Calculated properties

Tl₂O, ultrathin sheet
functional: DFT-r2SCAN
E_vac − E_CBM: 3.75 eV

Bi₅SbSeTe₈, ultrathin sheet, isotropic in-plane strain of +1%
functional: revPBE+D3(BJ)
E_vac − E_CBM: 4.62 eV

TiSnS₄, ultrathin sheet
functional: PW91
E_vac − E_CBM: 6.38 eV

GaTe, ultrathin sheet
functional: DFT-PBEsol
E_vac − E_CBM: 3.82 eV

SnSSe, sheet
functional: DFT-PBEsol
remark: doubtful
E_vac − E_CBM: 5.10 eV

SnPtS₄, ultrathin sheet, lattice fixed to that of SnPtSe₄
functional: DFT-r2SCAN
E_vac − E_CBM: 5.00 eV

GaS, ultrathin sheet, lattice fixed to that of GaSe
functional: HSE06@PBE
E_vac − E_CBM: 4.09 eV

BiNbS₂Se₂, ultrathin sheet, isotropic in-plane strain of +4.5%
functional: DFT-PBE
remark: doubtful
E_vac − E_CBM: 5.07 eV

MoSSe, ultrathin sheet, isotropic in-plane strain of +1%
functional: DFT-PBEsol
remark: doubtful
E_vac − E_CBM: 3.93 eV

SbVC2, sheet, +1.2% biaxial strain in its plane
functional: DFT-PBE
remark: doubtful
E_vac − E_CBM: 5.20 eV

Pt₄Tl₂Bi₃Br₃, ultrathin sheet, lattice fixed to that of Pt₄Tl₂Bi₃I₃
functional: HSE06@PBE
remark: doubtful
E_vac − E_CBM: 3.80 eV

ordered Ge₀.₅Sn₀.₅Se₂, ultrathin sheet, lattice fixed to that of HfSnSe₄
functional: PW91
E_vac − E_CBM: 5.69 eV

InS, ultrathin sheet, uniaxial strain ε_xx = +1.5%, x ∥ shortest lattice vector
functional: DFT-PBEsol
E_vac − E_CBM: 4.55 eV

NiPtO₄, ultrathin sheet, isotropic in-plane strain of +1%
functional: DFT-PBEsol
E_vac − E_CBM: 6.69 eV

InSe, ultrathin sheet, uniaxial strain ε_xx = +2%, x ∥ shortest lattice vector
functional: rSCAN
E_vac − E_CBM: 3.74 eV

WMoS4, sheet, +2% uniaxial strain along a shortest lattice vector, other dimensions held
functional: LAK
E_vac − E_CBM: 4.21 eV